Q: What does r²SCAN+rVV10 give for tetrakis(dimethylamido)hafnium adsorbed on a full inhibitor layer of benzoic acid (bound by PhCOOH → C7H5O2* + ½ H2; 2.0 per nm²), less one molecule per cell, on bare W(110) (1.48 nm² cell)?
A: The closest approach of the molecule's N to any surface W atom is 2.26 Å, the closest approach of the molecule's Hf to any surface W atom is 2.89 Å, the precursor Hf height relative to the top of the undisturbed layer (highest heavy atom) is 0.4 Å and the Bader net charge of the adsorbate is -0.20 e.